## MoRh<sub>5</sub>Zn<sub>4</sub> (P4/mmm, #123)
r²SCAN results
states at the Fermi level: 0.54 per eV per atom

## CsBaSiO<sub>3</sub>(OH) (P2<sub>1</sub>, #4)
r²SCAN results
volume: 17.9 Å³/atom

## La<sub>18</sub>Co<sub>28</sub>In<sub>3</sub> (I4/mmm, #139)
r²SCAN results
elastic constant (C11): 102 GPa
elastic constant (C12): 53.3 GPa
elastic constant (C13): 50.8 GPa
elastic constant (C33): 130 GPa
elastic constant (C44): 16.8 GPa
elastic constant (C66): 25.7 GPa

## TiSiTe<sub>6</sub> (C2/m, #12)
r2SCAN+rVV10 results
volume: 29.3 Å³/atom

## IrTeSe (P3m1, #156)
r2SCAN+rVV10 results
wavelength (dip in reflectance): 600 nm
reflectance (dip in reflectance): 34 %

## Cs<sub>2</sub>YGaCl<sub>6</sub> (P2<sub>1</sub>/c, #14)
r2SCAN+rVV10 results
mean Bader basin volume (Cs): 40.1 Å³
mean Bader basin volume (Y): 13.7 Å³
mean Bader basin volume (Ga): 21.7 Å³
mean Bader basin volume (Cl): 34.9 Å³

## C<sub>32</sub>H<sub>32</sub>N<sub>2</sub>O<sub>4</sub>S<sub>4</sub> (P-1, #2)
r2SCAN+rVV10 results
nearest neighbours (C–H): 1.08 Å
nearest neighbours (C–O): 1.21 Å
nearest neighbours (C–C): 1.37 Å
nearest neighbours (C–N): 1.40 Å
nearest neighbours (C–S): 1.70 Å

## Ca<sub>5</sub>P<sub>9</sub> (Fdd2, #43)
r²SCAN results
states at the Fermi level per eV per atom of its element (Ca 3d): 0.19
states at the Fermi level per eV per atom of its element (P 3p): 0.34

## Hf<sub>4</sub>N<sub>3</sub> (R3m, #160)
r²SCAN results
plasma frequency: 2.22 eV
rms Fermi velocity: 2.50 ×10⁵ m/s
resistivity times mean free path: 30.0 ×10⁻¹⁶ Ω m²
lowest plasma frequency: 2.09 eV
highest plasma frequency: 2.28 eV
resistivity times mean free path along best axis: 28.7 ×10⁻¹⁶ Ω m²

## Mo3Mn3Si2 (R32)
r²SCAN results
volume: 13.4 Å³/atom

## Sr<sub>3</sub>Ca<sub>4</sub>Sn<sub>4</sub> (Immm, #71)
HSE06 results
calculated band gap: 0.31 eV

## BaSn<sub>4</sub>Te<sub>5</sub> (Immm, #71)
r2SCAN+rVV10 results
energy above hull: 51 meV/atom
cohesive energy: 3.46 eV/atom
density: 6.07 g/cm³
formation energy with spin-orbit coupling: -0.587 eV/atom